Computed values

compound  system  theory  remark  result
amorphous Y2Si2O7  reaction Si-O + NH3 → Si-NH2 + H-O of one molecule with one Si-O bond, at one 1.67 Å bond picked as typical, with the attacked Si bonded to 4 O, and the leaving O to 2 Si at an angle of 123° to the bond  rev-vdW-DF2 on r2SCAN+rVV10 geometries  the same calculation in r2SCAN+rVV10 missed its lab check on reaction energies; a learned potential made the glass; other bonds change too; the search is unsure in glasses with a metal  product-state energy with the free molecule plus empty glass as the zero of energy (negative = more stable) 1.24 eV
surface reaction SiHCl2_ads → SiCl2_ads + H_ads on NiSi(010) terminated by both Ni and Si atoms (axis convention b < a < c)  -  RPBE//rev-vdW-DF2  not checked against measurements  reaction energy at infinite separation of the adsorbed species -0.80 eV
hydroxylated α-Al2O3(0001) surface (15.3 bridging OH nm⁻²)  reaction O-H* + VCl4 → O-VCl3* + HCl (first ligand exchange), lateral cell area of 1.37 nm²  HSE06-D3(BJ)//r2SCAN+rVV10  not checked against measurements  energy of reaction from isolated reactants to isolated products, at the best site identified -1.69 eV
clean β2(2×4) reconstruction of GaAs(001)  reaction PH2C(CH3)3(g) → PHC(CH3)3* + H* (dissociative adsorption) at the two atoms of one dimer (bare As and bare As), top-layer dimer, 2.55 nm² cell  rev-vdW-DF2//r2SCAN+rVV10  not checked against measurements  ΔE_rxn from the separated reactants to the product -0.18 eV
reaction Ru(chd)* → Ru(cyclo[CH2CHCHCHCHCH])* + H* on Al/Ru-terminated RuAl(110)  chd: 1,3-cyclohexadiene  rev-vdW-DF2  this method puts whole depositions too far uphill; an adsorbate's ring lies on the surface, and has nearly left its metal  reaction energy at infinite separation of the adsorbed species -0.61 eV
the reaction N(CH3)2* → CH3NCH2* + H* on Al-terminated NiAl(100)  -  RPBE//rev-vdW-DF2  not checked against measurements  reaction energy at infinite separation of the adsorbed species -0.38 eV
bare rutile SnO2(110)  ligand transfer O* + NbCl5 → O-NbCl4* + Cl*, which hands Cl to a top Sn atom (originally bonded to 5 O), 1.29 nm² cell  ωB97M-V//r2SCAN+rVV10  not checked against measurements; sensitive to the slab's thickness  ΔE from the separated reactants to the product -3.32 eV
reaction of adsorbed HI with adsorbed Cl to give adsorbed HCl and adsorbed I on Ru(0001) pre-covered with 5.9 Cl atoms per nm²  lateral cell area: 1.02 nm²  RPBE//rev-vdW-DF2  not checked against measurements  reaction energy at infinite separation of the adsorbed species -0.54 eV